Calculated properties

We ran PBEsol on monoclinic KNaLi2Be4Sb2P2 in No. 8 and found that its E_f is -0.32 eV/atom.
When VMoIrCu in Pmmm is calculated with MS-PBEl, the E_f is -0.15 eV/atom.
When orthorhombic Ba3Sn2O7 in No. 65 is calculated with r²SCAN+rVV10, the E_f is -2.56 eV/atom.
We ran PBEsol on SrMnCoAs2 in F222 and found that its E_f is -0.61 eV/atom.
We ran rMS-RPBEl on orthorhombic Hf2MoCN2 in No. 44 (remark: doubtful: it includes the strain energy of another functional's geometry) and found that its E_f is -0.99 eV/atom.
When trigonal ordered Cd0.2Zn0.8Te in No. 156 is calculated with PET-OMat-S (machine-learned potential), the E_f is -0.46 eV/atom.
When monoclinic HfZrPtS6 in No. 8 is calculated with rVV10, the E_f is -1.24 eV/atom.
We ran SCAN on TaTiRh4Al6 in I4/mmm (remark: doubtful: it includes the strain energy of another functional's geometry) and found that its E_f is -1.01 eV/atom.
We ran PBEsol on tetragonal CdSn4O5 in No. 119 and found that its E_f is -0.90 eV/atom.
We ran r2SCAN on Ca2PdIn in P4/mmm and found that its E_f is -0.60 eV/atom.
When monoclinic SnTi2Te6 in No. 12 is calculated with revTPSS (remark: doubtful: it includes the strain energy of another functional's geometry), the E_f is -0.53 eV/atom.
When tetragonal Ca2AuMg in No. 123 is calculated with rev-vdW-DF2, the E_f is -0.41 eV/atom.
We ran PBEsol on CdIn2PbO6 in R3 and found that its E_f is -1.31 eV/atom.
When LaCo2BGe in I4mm is calculated with r2SCAN, the E_f is -0.43 eV/atom.
We ran OFR2 on orthorhombic TaMo4N5 in No. 38 and found that its E_f is -0.72 eV/atom.
When monoclinic CsHSe in No. 11 is calculated with PBEsol, the E_f is -0.72 eV/atom. In the lab, CsHSe (Pm-3m) shows a formation enthalpy of -36.7 kcal/mol (298 K).